the reaction C2H5* → C2H4* + H* on Si-terminated hexagonal MoSi2(10-11)
functional: harmonic transition-state theory on optB88-vdW//rev-vdW-DF2
remark: the same calculation in rev-vdW-DF2 missed its lab check on barriers; the surface itself rearranges
log10 of the forward rate coefficient in s⁻¹ at 200 °C: -1.0
log10 of the forward rate coefficient in s⁻¹ at 300 °C: 1.3
log10 of the forward rate coefficient in s⁻¹ at 400 °C: 2.9
log10 k_b (s⁻¹ per site, unit coverages) at 300 °C: 0.6

reaction SiHCl₃(a) → SiHCl₂(a) + Cl(a) on RhSi(011) in the MnP structure with Si termination (axes b < a < c)
functional: harmonic transition-state theory on r2SCAN+rVV10//rev-vdW-DF2
remark: the same calculation in rev-vdW-DF2 missed its lab check on barriers; the path may rise further; only an estimate, as no saddle converged
log10 of the forward rate coefficient in s⁻¹ at 200 °C: 10.3
log10 of the forward rate coefficient in s⁻¹ at 300 °C: 10.7
log10 of the forward rate coefficient in s⁻¹ at 400 °C: 10.9
log10 k_b (s⁻¹ per site, unit coverages) at 300 °C: -2.8
log10 of the reactive uptake coefficient per gas-surface collision at T = 300 °C: -0.8

dissociation of adsorbed SiHI into adsorbed SiI and H on Mo(321)
functional: harmonic transition-state theory on r2SCAN+rVV10//rev-vdW-DF2
remark: the same calculation in rev-vdW-DF2 missed its lab check on barriers
log10 of the forward rate coefficient in s⁻¹ at 200 °C: 13.0
log10 of the forward rate coefficient in s⁻¹ at 300 °C: 13.1
log10 of the forward rate coefficient in s⁻¹ at 400 °C: 13.1
log10 k_b (s⁻¹ per site, unit coverages) at 300 °C: 8.8

the reaction HCOO* → HCO* + O* on Ru(10-11)
functional: harmonic transition-state theory on rev-vdW-DF2
remark: this method missed its lab check on barriers
log10 of the forward rate coefficient in s⁻¹ at 200 °C: 5.0
log10 of the forward rate coefficient in s⁻¹ at 300 °C: 6.3
log10 of the forward rate coefficient in s⁻¹ at 400 °C: 7.2
log10 k_b (s⁻¹ per site, unit coverages) at 300 °C: 0.4

dissociation of adsorbed Al(N(CH₃)₂)F₂ into adsorbed AlF₂ and adsorbed N(CH₃)₂ on Al/Co-terminated CoAl(110)
functional: harmonic transition-state theory on r2SCAN+rVV10//rev-vdW-DF2
remark: the same calculation in rev-vdW-DF2 missed its lab check on barriers; the slab's lower magnetic state isn't used
log10 of the forward rate coefficient in s⁻¹ at 200 °C: 7.4
log10 of the forward rate coefficient in s⁻¹ at 300 °C: 8.3
log10 of the forward rate coefficient in s⁻¹ at 400 °C: 9.0
log10 k_b (s⁻¹ per site, unit coverages) at 300 °C: 8.8
log10 of the reactive uptake coefficient per gas-surface collision at T = 300 °C: 0.0

cleavage of fluorine from surface-bound SiF₂I₂, with SiFI₂ and F both staying adsorbed, on C54-TiSi₂(111) terminated by silicon
functional: harmonic transition-state theory on rev-vdW-DF2
remark: this method missed its lab check on barriers; a lower path, on which other bonds change too, may exist; only an estimate, as no saddle converged
log10 of the forward rate coefficient in s⁻¹ at 200 °C: 6.1
log10 of the forward rate coefficient in s⁻¹ at 300 °C: 7.4
log10 of the forward rate coefficient in s⁻¹ at 400 °C: 8.3
log10 k_b (s⁻¹ per site, unit coverages) at 300 °C: 1.7
log10 of the reactive uptake coefficient per gas-surface collision at T = 300 °C: -6.0

reaction Al(CH3CH(CH2)CH3)3F* → Al(CH3CH(CH2)CH3)2F* + CH3CH(CH2)CH3* on Al-terminated γ-TiAl(110)
functional: harmonic transition-state theory on r2SCAN+rVV10//rev-vdW-DF2
remark: the same calculation in rev-vdW-DF2 missed its lab check on barriers; the slab's lower magnetic state isn't used
log10 of the forward rate coefficient in s⁻¹ at 200 °C: 3.8
log10 of the forward rate coefficient in s⁻¹ at 300 °C: 5.5
log10 of the forward rate coefficient in s⁻¹ at 400 °C: 6.7
log10 k_b (s⁻¹ per site, unit coverages) at 300 °C: 3.5

the reaction NHN* → NH* + N* on Ir(111)
functional: harmonic transition-state theory on r2SCAN+rVV10//rev-vdW-DF2
remark: the same calculation in rev-vdW-DF2 missed its lab check on barriers
log10 of the forward rate coefficient in s⁻¹ at 200 °C: 0.3
log10 of the forward rate coefficient in s⁻¹ at 300 °C: 2.6
log10 of the forward rate coefficient in s⁻¹ at 400 °C: 4.1
log10 k_b (s⁻¹ per site, unit coverages) at 300 °C: -9.5

conversion of adsorbed ScBr₃ and adsorbed AlCl₂ into adsorbed AlBrCl₂ and adsorbed ScBr₂ on Al/Sc-terminated Al₃Sc(111)
functional: harmonic transition-state theory on r2SCAN+rVV10//rev-vdW-DF2
remark: the same calculation in rev-vdW-DF2 missed its lab check on barriers; the barrier may be too low, as DFT didn't follow the whole path
log10 of the site-normalized forward rate constant in s⁻¹ at unit coverages, 200 °C: 3.5
log10 of the site-normalized forward rate constant in s⁻¹ at unit coverages, 300 °C: 5.2
log10 of the site-normalized forward rate constant in s⁻¹ at unit coverages, 400 °C: 6.5
log10 k_b (s⁻¹ per site, unit coverages) at 300 °C: 13.1

reaction N(CH3)2* + HI* → HN(CH3)2* + I* on W(110)
functional: harmonic transition-state theory on rev-vdW-DF2
remark: this method missed its lab check on barriers
log10 of the site-normalized forward rate constant in s⁻¹ at unit coverages, 200 °C: 8.2
log10 of the site-normalized forward rate constant in s⁻¹ at unit coverages, 300 °C: 9.0
log10 of the site-normalized forward rate constant in s⁻¹ at unit coverages, 400 °C: 9.7
log10 k_b (s⁻¹ per site, unit coverages) at 300 °C: -3.6

elementary step Ti(N(CH₃)₂)(NH₂)* → Ti(NH₂)* + N(CH₃)₂* over N–Ti-terminated TiN(100)
functional: harmonic transition-state theory on optB88-vdW//rev-vdW-DF2
remark: the same calculation in rev-vdW-DF2 missed its lab check on barriers
log10 of the forward rate coefficient in s⁻¹ at 200 °C: -8.2
log10 of the forward rate coefficient in s⁻¹ at 300 °C: -4.6
log10 of the forward rate coefficient in s⁻¹ at 400 °C: -2.0
log10 k_b (s⁻¹ per site, unit coverages) at 300 °C: 9.4

the reaction WOF3* → WOF2* + F* on Si-terminated tetragonal WSi2(112)
functional: harmonic transition-state theory on optB88-vdW//rev-vdW-DF2
remark: the same calculation in rev-vdW-DF2 missed its lab check on barriers; no saddle, as the path falls straight to the products
log10 of the forward rate coefficient in s⁻¹ at 200 °C: 13.0
log10 of the forward rate coefficient in s⁻¹ at 300 °C: 13.1
log10 of the forward rate coefficient in s⁻¹ at 400 °C: 13.1
log10 k_b (s⁻¹ per site, unit coverages) at 300 °C: 9.3